Calculated properties

monoclinic hafnium(IV) oxide in P21/c, #14, Nb–Sn complex (NbHf–SnHf), charge -2, spin 1/2, about C1 symmetry, nucleus: Nb with 7 O at 1.95 to 2.28 Å, part of the defect and with the most spin by DD-PBE0 on HSE06 geometries (remark: transition-metal guests' couplings missed their lab check; the orbital term is left out, and may be large) -> dipolar ⁹³Nb hyperfine coupling T (A∥ = A_iso + 2T) -102 MHz